Calculated properties

formula, space group, case, theory, remark, result
monoclinic ZrO2, P21/c, "Ca on Zr's site next to Si on Zr's site, charge -1, spin 1/2, about C1 symmetry, nucleus: Si with 4 O at 1.62 to 1.69 Å, part of the defect, 3.0 Å from the atom with the most spin", r²SCAN on HSE06 geometries, this charge is never the stable one, local spin population from Voronoi analysis -0.004 electrons
3C-SiC, F-43m, "Fe on Si's site, 3C polytype, charge +2, spin 1, about Td symmetry, nucleus: Si with 4 C at 1.87 to 1.92 Å, 3.11 Å from the atom with the most spin, mean of 12 alike", r²SCAN on HSE06 geometries, may be spin-contaminated, local spin population from Voronoi analysis 0.013 electrons
m-HfO2, -, "Sc–H complex (Sc(Hf)–H(i)), charge +1, spin 1/2, about C1 symmetry, nucleus: Sc with 7 O at 2.10 to 2.27 Å and 1 H at 2.27 Å, part of the defect, 2.27 Å from the atom with the most spin", HSE06, -, local spin population from Voronoi analysis -0.010 electrons; integrated s spin density inside the atomic PAW sphere -0.001 electrons; p-projected spin magnetization within the atom's PAW sphere -0.002 electrons; d-orbital spin population in the atom's PAW sphere -0.010 electrons
HfZrO4, Pc, "F on O's site next to Ta on Hf's site, polar orthorhombic phase, Hf and Zr in alternate (001) planes, charge -1, spin 1/2, on the O site with 2 Hf and 2 Zr at a mean 2.19 Å, about C1 symmetry, nucleus: Zr with 7 O at 2.04 to 2.31 Å, 3.17 Å from the atom with the most spin", DD-PBE0 on HSE06 geometries, this charge is never the stable one, local spin population from Voronoi analysis 0.099 electrons
diamond cubic Si, -, "Pt–Sn complex (Pt(Si)–Sn(Si)), charge +1, spin 1/2, about Cs symmetry, nucleus: Si with 3 Si at 2.33 to 2.36 Å and 1 Sn at 2.55 Å, 6.22 Å from the atom with the most spin", PBEsol on HSE06 geometries, -, local spin population from Voronoi analysis 0.032 electrons